DFT results

We ran DFT (PBEsol) on Li2Pb2Se3 (space group C2/m) and found that its electron band mass is 0.20 m₀.
When Li2MgSnSe4 (space group I-4) is calculated with DFT (PBEsol), the electron band mass is 0.28 m₀.
We ran BLYP+D3(BJ) on ordered MgS0.25Se0.75 (space group Pmm2) and found that its electron band mass is 0.22 m₀.
When Mg2LuBiO6 (space group R3) is calculated with MS0, the electron band mass is 0.47 m₀.
We ran rSCAN on ordered W0.5Mo0.5Se0.75Te1.25 (space group P3m1) ((0001) plane strained biaxially by -4.5%) and found that its electron band mass is 0.43 m₀.
We ran r2SCAN+rVV10 on MgZn2Cl6 (space group C2/m) (-2.25% biaxial strain in the (001) plane) (remark: doubtful) and found that its electron band mass is 0.45 m₀.
When C9H3BCl4F2N2 (space group P-1) (at 1.5 gigapascals) is calculated with rVV10, the electron band mass is 2.35 m₀.
We ran DFT (PBEsol) on SnGeO4 (space group P21/c) and found that its electron band mass is 0.19 m₀.